At the PBEsol level, a neutral Te vacancy in a sheet of MoSTe (under +1% of biaxial strain in its plane, 36-atom cell, from the pure elements) (remark: doubtful: it includes the strain energy of another functional's geometry) shows a formation energy of 2.31 eV.
According to r2SCAN, a Vac(Ge)⁰ center (site 2 of 3) in Ge5Si9 (C2, no. 5) (silicon-rich, 28 atoms/cell) (remark: doubtful: it includes the strain energy of another functional's geometry) has a formation energy of 4.38 eV.
According to PET-OMat-S (machine-learned potential), an Al(i)⁰ center in InAl3O6 (R-3, no. 148) (relative to the pure elements, supercell of 30 atoms) has a formation energy of 2.47 eV.
According to PBEsol, a P(i)⁰ center in CuAu-ordered Ga2PAs (relative to the pure elements, supercell of 32 atoms) has a formation energy of 3.06 eV.
At the PET-OMat-S (machine-learned potential) level, a Ga(i)⁰ center in hexagonal gallium(III) nitride (N-rich chemical potentials, 36 atoms per supercell, biaxial ε∥ = +0.75% in (0001)) shows a formation energy of 8.79 eV.
According to PBEsol, a N(i)⁰ center in ZrRe2 (P6_3/mmc, no. 194) (rhenium-rich, 36 atoms/cell) has a formation energy of 0.06 eV.
According to r2SCAN, a Ta(Ru)⁰ center (site 1 of 2) in ScTaRu2Si2 (Pmn2_1, no. 31) (relative to the pure elements, supercell of 24 atoms) (remark: doubtful: it includes the strain energy of another functional's geometry) has a formation energy of 1.72 eV.
According to r2SCAN, a Mg(i)⁰ center in MgGaAlSe4 (I-4, no. 82) (relative to the pure elements, supercell of 35 atoms) (remark: doubtful: it includes the strain energy of another functional's geometry) has a formation energy of 1.83 eV.
According to PET-OMat-S (machine-learned potential), a Vac(Se)⁰ center (site 5 of 6) in SnPt3S2Se6 (P3m1, no. 156) (relative to the pure elements, supercell of 36 atoms) (remark: doubtful: it includes the strain energy of another functional's geometry) has a formation energy of 1.54 eV.
At the r2SCAN level, a neutral O interstitial in LaYH6O6 (P-6) (28-atom cell, from the pure elements) shows a formation energy of 0.61 eV.
According to SevenNet-0 (machine-learned potential), a Vac(Cl)⁰ center in vacancy-ordered double perovskite rubidium hexachloroplatinate(IV) (relative to the pure elements, supercell of 36 atoms) has a formation energy of 0.91 eV.
At the MACE-MPA-0 (machine-learned potential) level, an Al(Hf)⁰ center (next to 1 C and 1 N) in Hf6Al2CN (C2/m, no. 12) (relative to the pure elements, supercell of 30 atoms) shows a formation energy of 1.51 eV.
According to r2SCAN, a Cd(Mg)⁰ center in MgCd3Zn2O6 (P3m1, no. 156) (relative to the pure elements, supercell of 48 atoms) has a formation energy of 3.35 eV.
At the PET-OMat-S (machine-learned potential) level, a Vac(Ni)⁰ center (6-fold site) in ZrNi5 (F-43m, no. 216) (zirconium-rich, 24 atoms/cell) shows a formation energy of 1.16 eV.
According to LDA, a Ta(Ti)⁰ center in TiTaCo6 (P4/mmm, no. 123) (relative to the pure elements, supercell of 32 atoms) has a formation energy of 0.11 eV.
According to PET-OMat-S (machine-learned potential), a Ga(Al)⁰ center (site 1 of 3) in GaAl3N4 (Pm, no. 6) (relative to the pure elements, supercell of 32 atoms) has a formation energy of 1.94 eV.